First-principles data

- Pb2ZrTiO6 (P4/mmm), at 7.5 GPa: DFT-PBEsol V/N 12.6 Å^3/atom
- LaOs3Si2 (P6/mmm): PET-OMat-S (machine-learned potential) V/N 17.1 Å^3/atom
- Pb2SnHfO6 (P4/mmm): SevenNet-l3i5 (machine-learned potential) V/N 14.2 Å^3/atom
- SrAl2HfO6 (Imm2), +2% biaxial strain parallel to (100): DFT-PBE V/N 10.9 Å^3/atom